Computed values

Calculations on Cs2TcF6 [P-3m1] with DFT-r2SCAN yield a D(E) averaged from about 0.4 eV below to about 0.4 eV above EF of 0.934 states/eV per atom.